Computed values

Task: estimate the ωB97M-V//ωB97X-D3(BJ) result for gaseous AlH3(NCMe) (name: (acetonitrile)trihydridoaluminium).
Answer: H 1s share of the orbital emptied by vertical ionization 69 %, Al 3p share of the orbital emptied by vertical ionization 25 % and root-mean-square radius of the orbital emptied by vertical ionization 1.8 Å

Q: What does ωB97M-V//ωB97X-D3(BJ) give for gaseous GaH2(OH) (name: dihydrido(hydroxo)gallium)?
A: The H 1s share of the orbital emptied by vertical ionization is 48 %, the O 2p share of the orbital emptied by vertical ionization is 35 %, the Ga 4p share of the orbital emptied by vertical ionization is 12 % and the root-mean-square radius of the orbital emptied by vertical ionization is 1.8 Å.

Task: estimate the ωB97M-V//ωB97X-D3(BJ) result for gaseous YH(OEt)2 (name: diethoxohydridoyttrium).
Answer: H 1s share of the orbital emptied by vertical ionization 66 %, O 2p share of the orbital emptied by vertical ionization 12 %, Y 5s share of the orbital emptied by vertical ionization 11 %, Y 4d share of the orbital emptied by vertical ionization 5 %, share of the orbital emptied by vertical ionization that lies outside the free atoms' occupied shells 4 % and root-mean-square radius of the orbital emptied by vertical ionization 1.8 Å

Q: What does ωB97M-V//ωB97X-D3(BJ) give for gaseous LaH3 (name: lanthanum trihydride)?
A: The H 1s share of the orbital emptied by vertical ionization is 67 %, the La 5d share of the orbital emptied by vertical ionization is 26 %, the share of the orbital emptied by vertical ionization that lies outside the free atoms' occupied shells is 4 % and the root-mean-square radius of the orbital emptied by vertical ionization is 2.1 Å.

Task: estimate the ωB97M-V//ωB97X-D3(BJ) result for gaseous HfH4 (name: hafnium tetrahydride).
Answer: H 1s share of the orbital emptied by vertical ionization 68 %, Hf 5d share of the orbital emptied by vertical ionization 27 %, share of the orbital emptied by vertical ionization that lies outside the free atoms' occupied shells 5 % and root-mean-square radius of the orbital emptied by vertical ionization 1.9 Å

Q: What does ωB97M-V//ωB97X-D3(BJ) give for gaseous LaH2(OH) (name: dihydrido(hydroxo)lanthanum)?
A: The H 1s share of the orbital emptied by vertical ionization is 69 %, the La 5d share of the orbital emptied by vertical ionization is 21 %, the share of the orbital emptied by vertical ionization that lies outside the free atoms' occupied shells is 5 % and the root-mean-square radius of the orbital emptied by vertical ionization is 2.0 Å.

Q: What does ωB97M-V//ωB97X-D3(BJ) give for gaseous GaH3 (name: gallium trihydride)?
A: The H 1s share of the orbital emptied by vertical ionization is 67 %, the Ga 4p share of the orbital emptied by vertical ionization is 27 %, the share of the orbital emptied by vertical ionization that lies outside the free atoms' occupied shells is 5 % and the root-mean-square radius of the orbital emptied by vertical ionization is 1.6 Å.

Task: estimate the ωB97M-V//ωB97X-D3(BJ) result for gaseous NiH(dmap) (name: (1-dimethylamino-2-propoxo)hydridonickel) (remark: spin-contaminated).
Answer: H 1s share of the orbital emptied by vertical ionization 30 %, Ni 3d share of the orbital emptied by vertical ionization 27 %, N 2p share of the orbital emptied by vertical ionization 18 %, Ni 4s share of the orbital emptied by vertical ionization 15 % and root-mean-square radius of the orbital emptied by vertical ionization 1.7 Å

Q: What does ωB97M-V//ωB97X-D3(BJ) give for gaseous GaH2F (name: fluorodihydridogallium)?
A: The H 1s share of the orbital emptied by vertical ionization is 60 %, the F 2p share of the orbital emptied by vertical ionization is 21 %, the Ga 4p share of the orbital emptied by vertical ionization is 16 % and the root-mean-square radius of the orbital emptied by vertical ionization is 1.7 Å.

Q: What does ωB97M-V//ωB97X-D3(BJ) give for gaseous CdH2 (name: cadmium dihydride)?
A: The H 1s share of the orbital emptied by vertical ionization is 95 %, the share of the orbital emptied by vertical ionization that lies outside the free atoms' occupied shells is 4 % and the root-mean-square radius of the orbital emptied by vertical ionization is 1.9 Å.

Q: What does ωB97M-V//ωB97X-D3(BJ) give for gaseous AlH3(OH2) (name: aquatrihydridoaluminium)?
A: The H 1s share of the orbital emptied by vertical ionization is 70 %, the Al 3p share of the orbital emptied by vertical ionization is 24 % and the root-mean-square radius of the orbital emptied by vertical ionization is 1.7 Å.

Task: estimate the ωB97M-V//ωB97X-D3(BJ) result for gaseous SiH2F2 (name: difluorosilane).
Answer: H 1s share of the orbital emptied by vertical ionization 56 %, F 2p share of the orbital emptied by vertical ionization 24 %, Si 3p share of the orbital emptied by vertical ionization 16 % and root-mean-square radius of the orbital emptied by vertical ionization 1.6 Å

Q: What does ωB97M-V//ωB97X-D3(BJ) give for gaseous GaH3(CO) (name: carbonyltrihydridogallium)?
A: The H 1s share of the orbital emptied by vertical ionization is 66 %, the Ga 4p share of the orbital emptied by vertical ionization is 27 %, the share of the orbital emptied by vertical ionization that lies outside the free atoms' occupied shells is 4 % and the root-mean-square radius of the orbital emptied by vertical ionization is 1.7 Å.

Task: estimate the ωB97M-V//ωB97X-D3(BJ) result for gaseous (SiH2O)3 (name: cyclotrisiloxane).
Answer: H 1s share of the orbital emptied by vertical ionization 56 %, O 2p share of the orbital emptied by vertical ionization 35 %, Si 3p share of the orbital emptied by vertical ionization 6 % and root-mean-square radius of the orbital emptied by vertical ionization 2.6 Å